First-principles data

## RuRh in Pmmn, on the lattice of RuPt
r²SCAN+SOC results
DOS within ~0.2 eV of E<sub>F</sub>: 1.110 states/eV per atom
Fermi-surface average of v<sub>F</sub>: 4.543 10⁵ m/s

## orthorhombic TlLa<sub>2</sub>Te in Cmcm
r²SCAN+D4 results
DOS within ~0.2 eV of E<sub>F</sub>: 0.653 states/eV per atom